First-principles data

crystal; symmetry; system; method; Sn isomer shift relative to CaSnO₃ or SnO₂ [mm/s]
magnesium tin antimonide Mg₁₄SnSb; P6̄m2; 119Sn Mössbauer resonance; DFT (r2SCAN); 2.26